1. low-density amorphous structure of InGaZnO4 at 5.53 grams per cubic centimetre, Ga atom (with a share of the trapped electrons; neighbours O at 1.86, 1.86 and 1.93 Å; nearest metal In at 2.65 Å; 1.8 Å from the defect) at an O vacancy (charge 0; the missing O was bonded to 2 In and 1 Ga; nearest metals Ga at 1.8 Å, In at 1.8 Å, In at 2.7 Å, Ga at 2.9 Å and Zn at 3.3 Å): r²SCAN (remark: not checked against measurements; a learned potential made the glass; with the core hole its sign may differ) initial-state Ga 1s binding-energy shift (relative to its element's mean in the defect-free film) -0.14 eV, initial-state Ga 1s binding-energy shift (relative to the same atom without the defect) 0.16 eV